First-principles data

bare W(110), reaction [C2H3O2]* + AlMe2(OiPr) → Me* + [C2H3O2]AlMe(OiPr)* (AlMe2(OiPr) = isopropoxodimethylaluminium) at a full inhibitor layer of acetic acid (bound by AcOH → C2H3O2* + ½ H2; 7.4 per nm²), less one molecule per cell,, 1.48 nm² cell | r²SCAN+rVV10 | d(Al–O) of the reacting pair at the TS: 2.10 Å | d(Al–C) of the reacting pair at the TS: 2.31 Å | d(C–W) of the reacting pair at the TS: 3.32 Å | d(O–W) of the reacting pair at the TS: 2.89 Å